[HSE06] HgZnS₂ (mercury zinc sulfide) in R3m, rhombohedral: magnetic moment per atom = 0.00 μ_B/atom
[r²SCAN] Mo₆Co₇ mu phase (remark: the magnetic order is undecided): magnetic moment per atom = 0.90 μ_B/atom